Crystal  System  Functional  Remark  Reaction energy from isolated reactants to adsorbed products (before desorption) [eV]  Energy cost of releasing the product molecule from the surface into the gas phase [eV]
α-cristobalite SiO2(101) surface with 4.9 single silanol groups/nm²  reaction O-SiH2(NHtBu)* + MeOH → O-SiH2(OMe)* + tBuNH2 (co-reactant's ligand exchange; following O-H* + SiH2(NHtBu)2 → O-SiH2(NHtBu)* + tBuNH2; the grafted Si is bonded to one O of the surface), 1.63 nm² cell  RPBE//r2SCAN+rVV10  not checked against measurements; the by-product is still bonded  0.35  -0.83